Crystal; Space group; Case; Theory; Remark; Result
HfSi2; Cmcm; interstitial C; GGA-PBEsol; not checked against measurements; "defect formation energy relative to the lowest-energy C site at the Hf-rich limit where a native defect becomes spontaneous 1.17 eV; defect formation energy relative to the lowest-energy C site at the Si-rich limit where a native defect becomes spontaneous 0.87 eV; formation energy above that of the most favorable C site, for chemical potentials at the middle of their allowed range 0.55 eV"
reaction SiOF(OH)(g) + e⁻ → SiF(OH)⁺(g) + O(g) + 2e⁻; -; -; PBE0-D3(BJ)//ωB97X-D3(BJ); not checked against measurements; thermochemical threshold at 0 K 15.10 eV